Crystal  Symmetry  System  Method  Remark  Result  measured
ScAg2In  Fm-3m  -  revTPSS  -  N(E) within ~0.2 eV of E_F 0.376 states/eV per atom; Fermi-surface average of v_F 6.255 10⁵ m/s  -
W2MoGeSi5  Cm  +2% biaxial strain in the (100) plane  r2SCAN+rVV10  -  N(E) within ~0.2 eV of E_F 0.084 states/eV per atom  -
rhombohedral Co3NiSi4  R3  pressure: 4 GPa  PBE  -  N(E) within ~0.2 eV of E_F 0.395 states/eV per atom  -
body-centered cubic Ir  -  -  PBEsol  -  N(E) within ~0.2 eV of E_F 2.018 states/eV per atom; Fermi-surface average of v_F 3.464 10⁵ m/s; spin polarisation in the vicinity of the Fermi level -9.44 %; maximum spin magnetic moment on a single atom 0.358 Bohr magnetons; energy relative to the face-centred cubic (fcc) structure 678.6 meV per atom  -
monoclinic Ge2Ni3PtSi2  Pm  -  PBEsol  -  N(E) within ~0.2 eV of E_F 0.310 states/eV per atom  -
rhombohedral BNb2O  R-3m  -  PBEsol  -  N(E) within ~0.2 eV of E_F 0.282 states/eV per atom; Fermi-surface average of v_F 7.279 10⁵ m/s  -
MnP-type FeP  -  shear strain of +2.25% between the [010] and [001] directions  PBEsol  doubtful  N(E) within ~0.2 eV of E_F 0.269 states/eV per atom  -
CSeZr2 MAX phase  -  -  LDA (VWN)  -  N(E) within ~0.2 eV of E_F 0.204 states/eV per atom  -
tetragonal PPbSbZn2  P4mm  using the PbZn2PAs cell parameters  PBEsol  doubtful  N(E) within ~0.2 eV of E_F 0.265 states/eV per atom  -
ZrVSiGe  Pmm2  -  PBEsol  -  N(E) within ~0.2 eV of E_F 0.847 states/eV per atom; Fermi-surface average of v_F 3.081 10⁵ m/s  -
cubic FeMn6Ni  Pm-3  -  PBEsol  doubtful: the average over energy may be far from the value at the Fermi level itself, and can even change the other way  N(E) within ~0.2 eV of E_F 1.410 states/eV per atom  -
hexagonal N2SnTi4Zn  P-6m2  (0001) in-plane biaxial strain of +0.5%  optB86b-vdW  -  N(E) within ~0.2 eV of E_F 0.599 states/eV per atom; E_strain 0.453 meV per atom; mean in-plane stress (negative in compression) 1.299 GPa  -
monoclinic Au3Ni3Sn2  Pm  -  PBE  doubtful: the average over energy may be far from the value at the Fermi level itself, and can even change the other way  N(E) within ~0.2 eV of E_F 0.510 states/eV per atom  -
trigonal AuCl3Cu2  P-3m1  -  LDA (VWN)  doubtful  N(E) within ~0.2 eV of E_F 0.201 states/eV per atom  -
tetragonal Li2NbS6Ta  P4/m  pressure: 6 GPa  PBEsol  -  N(E) within ~0.2 eV of E_F 0.218 states/eV per atom  -
tetragonal CuI2  P4/mmm  -  GFN1-xTB (tight binding)  -  N(E) within ~0.2 eV of E_F 0.469 states/eV per atom; Fermi-surface average of v_F 6.790 10⁵ m/s; C11 135.4 GPa; C12 45.87 GPa; C13 1.06 GPa; C33 18.80 GPa  -
tetragonal N2SbTh2  I4/mmm  -  LDA  -  N(E) within ~0.2 eV of E_F 0.196 states/eV per atom  -
B2 MnNi  -  -  PBEsol  -  N(E) within ~0.2 eV of E_F 0.762 states/eV per atom; Fermi-surface average of v_F 3.286 10⁵ m/s; spin polarisation in the vicinity of the Fermi level -65.40 %; maximum spin magnetic moment on a single atom 3.496 Bohr magnetons  -
trigonal CSi3  P3m1  -  r2SCAN  -  N(E) within ~0.2 eV of E_F 0.147 states/eV per atom  -
cubic InO3Sc  Pm-3m  using the InAlO3 cell parameters  PBE  -  N(E) within ~0.2 eV of E_F 0.333 states/eV per atom  -
tetragonal Ag2Al3Ni  P4/mmm  under biaxial strain of +1.5% in the (001) plane, other dimensions fixed  RPBE  -  N(E) within ~0.2 eV of E_F 0.297 states/eV per atom  -
hexagonal MnTe  P63/mmc  -  PBEsol  not the ground state; doubtful  N(E) within ~0.2 eV of E_F 1.153 states/eV per atom; Fermi-surface average of v_F 2.957 10⁵ m/s; spin polarisation in the vicinity of the Fermi level -46.39 %; maximum spin magnetic moment on a single atom 3.148 Bohr magnetons  MnTe (NiAs type, P63/mmc): ordered moment = 5 μB (for Mn)
TaW2Mo  P2/m  +2% uniaxial strain along [010]  WC  -  N(E) within ~0.2 eV of E_F 0.387 states/eV per atom; Fermi-surface average of v_F 7.686 10⁵ m/s  -
CaIn  Pm-3m  +2% uniaxial strain along [111]  PW91  -  N(E) within ~0.2 eV of E_F 0.496 states/eV per atom; Fermi-surface average of v_F 8.872 10⁵ m/s; E_strain 2.533 meV per atom; uniaxial tensile stress (negative in compression) 1.343 GPa  -
orthorhombic AlGaNP  Pmm2  +0.75% strain applied along the [100] axis  PBEsol  doubtful  N(E) within ~0.2 eV of E_F 0.042 states/eV per atom  -
rhombohedral AgInSe2  R-3m  +2.4% strain applied along the [1-100] axis  optB88-vdW  -  N(E) within ~0.2 eV of E_F 0.260 states/eV per atom; Fermi-surface average of v_F 3.745 10⁵ m/s; E_strain 1.129 meV per atom; uniaxial tensile stress (negative in compression) 1.070 GPa  -
hexagonal AlGeNTi  P-6m2  -  LDA  doubtful  N(E) within ~0.2 eV of E_F 0.322 states/eV per atom  -
monoclinic CoMo2S4  C2/m  (010) in-plane biaxial strain of -1%  PBE  -  N(E) within ~0.2 eV of E_F 0.534 states/eV per atom; E_strain 2.471 meV per atom; mean in-plane stress (negative in compression) -2.533 GPa  -
orthorhombic GePt2Si  Pmc21  under biaxial strain of +2% in the (001) plane, other dimensions fixed  PBEsol  -  N(E) within ~0.2 eV of E_F 0.278 states/eV per atom  -
trigonal NbS2Se2W  P3m1  (0001) in-plane biaxial strain of +2.4%  PBE+D3(BJ)  -  N(E) within ~0.2 eV of E_F 0.491 states/eV per atom  -
Se4SnTa  -  2D form, uniaxial strain of +3% parallel to the shortest primitive vector, no Poisson relaxation  PBEsol  -  N(E) within ~0.2 eV of E_F 0.447 states/eV per atom; E_strain 6.186 meV per atom; uniaxial membrane stress (negative in compression) 1.447 N/m  -
CaZn2Sb2  P-3m1  at 4 GPa  PBE  -  N(E) within ~0.2 eV of E_F 0.043 states/eV per atom  -